First-principles data

| Compound | Space group | System | Functional | Remark | Result |
|---|---|---|---|---|---|
| Nb₅Te₂Br₈ | #12 | - | r²SCAN+D4 | - | ΔHf -0.95 eV/atom |
| Pd3Pt2Be4 | I4/mmm | (001) surface | RPBE | - | DFT (RPBE) adsorption energy for H* -0.22 eV; DFT (RPBE) adsorption energy for S* -0.82 eV; RPBE adsorption energy of H relative to that of S 0.59 eV |
| K2MgBeP2 | Ibam | - | DFT (r2SCAN) | - | B0 33 GPa |
| Cs3As | P63cm | - | r²SCAN+rVV10 | - | shear modulus G 6 GPa; Young's modulus 14 GPa |
| Ba₂CeO₄ | #55 | - | DFT (r2SCAN) | - | B0 94 GPa |
| CuScO3 | Pnma | - | DFT (r2SCAN) | - | ρ 5.32 g/cm^3; energy of cohesion 5.46 eV/atom |
| CuGaTe₂ | #33 | Hᵢ | r²SCAN+rVV10, against HSE06's band edges | - | donor CTL below the CB minimum 1.05 eV; acceptor charge transition level referenced to the VBM 0.41 eV; ionization energy of the deepest defect level, measured from the nearer band edge 0.41 eV; ΔE_form(H_i, q = +1) at the VBM 1.54 eV |
| Mg3Zn8GaTe12 | P1 | (001) surface | DFT (r2SCAN) | - | surface energy per unit area 0.33 J/m2 |
| NiCo3Sn6Te6 | R-3 | (02-21) surface | BEEF-vdW, on RPBE's structures | - | BEEF-vdW hydrogen adsorption energy E_ads -0.25 eV; BEEF-vdW oxygen adsorption energy E_ads 0.74 eV; difference in adsorption energies ΔE_ads(H) − ΔE_ads(O) at the BEEF-vdW level -1.00 eV |
| (100) InPSe₂S₂ surface | #5 | - | r²SCAN+rVV10 | about 0.4 eV more on a face of like energy | IE (semilocal DFT) 6.30 eV; EA (semi-local DFT) 4.24 eV |
| CaLaAl2O5F | Cmc21 | - | DFT (r2SCAN) | - | ρ 5.12 g/cm^3; energy of cohesion 6.37 eV/atom |
| Co₂Ni₅Ga₄Sb₄ | #160 | - | r²SCAN+rVV10 | - | net magnetic moment μ 0.00 μB per atom |
| LaAlSi₂ | #164 | - | DFT (r2SCAN) | - | ρ 4.24 g/cm^3; signed distance to the hull of all other phases (positive above) -5 meV/atom; energy of cohesion 4.78 eV/atom; density of states at the Fermi level 0.29 per eV per atom |
| Cu₃VTe₃Se | #160 | elements: metals | DFT (r2SCAN) | another defect is cheaper | lowest antisite pair formation energy 2.21 eV |
| Ag₇CuAl₇BTe₁₆ | #3 | - | HSEsol | - | ρ 5.49 g/cm^3; signed distance to the hull of all other phases (positive above) 78 meV/atom |
| TlIn₂O₃(OH)₃ | #31 | - | HSE06+D3 | - | calculated minimum direct band gap 2.74 eV; calculated band gap with SOC 2.66 eV; ρ 7.27 g/cm^3; signed distance to the hull of all other phases (positive above) 6 meV/atom |
| (103) LaIr₂Ge₂ surface | #139 | - | DFT (r2SCAN) | - | surface energy per unit area 1.20 J/m2 |
| V₉W₅Se₂₄ | #25 | - | DFT (r2SCAN) | the magnetic order is undecided | net magnetic moment μ 0.12 μB per atom |
| Ni₁₁Ge₃Si₃ | #31 | - | DFT (r2SCAN) | - | ΔHf -0.38 eV/atom |
| KNb₁₃O₃₃ | #1 | - | DFT (r2SCAN) | - | ρ 4.58 g/cm^3; signed distance to the hull of all other phases (positive above) 17 meV/atom; energy of cohesion 6.66 eV/atom |
| Zr₄PdCuGe₄P₂S₂ | #139 | - | DFT (r2SCAN) | - | ρ 6.53 g/cm^3; signed distance to the hull of all other phases (positive above) 202 meV/atom; energy of cohesion 5.07 eV/atom; density of states at the Fermi level 0.47 per eV per atom |
| Mn₅Rh₄Au₄Sn | #129 | - | DFT (r2SCAN) | - | B0 155 GPa |
| (011̄) La₈Sc₈SbAsSe₂₀Br₂ surface | #1 | - | DFT (r2SCAN) | - | surface energy per unit area 0.56 J/m2 |
| NaBeAsO₄ | #82 | - | hybrid DFT (HSE06) | - | calculated minimum direct band gap 6.77 eV |
| Mg₃Co₂Sc₂O₈ | #69 | - | hybrid DFT (HSE06) | - | net magnetic moment μ 0.00 μB per atom |
| Sc₂TeS₂ | #43 | - | DFT (r2SCAN) | - | ΔHf -1.89 eV/atom |
| Ni₂Pd₅ | #147 | - | DFT (r2SCAN) | - | B0 179 GPa |
| Li₂CaMgAl₂N₄ | #1 | - | DD-r²SCANH | - | calculated electronic band gap 5.15 eV |
| (213̄1) Ac₃AsSe₃ surface | #161 | - | DFT (r2SCAN) | may be polar | surface energy per unit area 0.81 J/m2 |
| SrMoN2 | P63/mmc | (11-22) surface | DFT (r2SCAN) | - | surface energy per unit area 1.07 J/m2 |
| elpasolite Cs₂NaBiCl₆ | - | - | r²SCAN+rVV10 | - | ρ 3.78 g/cm^3; signed distance to the hull of all other phases (positive above) -12 meV/atom; energy of cohesion 3.25 eV/atom |
| garnet-type Ca₃Dy₂Ge₃O₁₂ | - | ion: H, by: interstitial, directions: 3 | a learned potential (on structures that it relaxed and DFT didn't) | - | MLIP hydrogen interstitial migration energy for three-dimensional diffusion 0.81 eV |